The added Zr atom (originally bonded to 6 F) carrying 3 OCH3 (the surface has 3 F fewer) on β-ZrF4(100) with one added ZrF4 unit (in-plane supercell area: 1.54 nm2) was studied in r²SCAN+rVV10, where its q_Bader(Zr) equals 2.70 e, its net Bader charge of all ligands equals -1.69 e, its Δz(Zr), outward positive equals 0.07 Å, its shortest bond length between the Zr atom and the surface equals 2.18 Å and its number of bonds still linking the Zr atom to the surface equals 2.
the adjacent Zr_Mo–O_S complex in free-standing monolayer 2H-MoS2 was studied in hybrid DFT (HSE06) (remark: such sites, shapes and spins missed their lab check), where its net atomic charge of Zr from Bader analysis, charge state 0 equals 2.03 e, its distance from O to the nearest Mo atom, charge state q = 0 equals 2.02 Å, its net atomic charge of O from Bader analysis, charge state 0 equals -1.14 e, its overall spin moment when the charge is -1 equals 1 μB, its distance from Zr to the nearest O atom, charge state q = -1 equals 2.07 Å and its net atomic charge of Zr from Bader analysis, charge state -1 equals 2.01 e.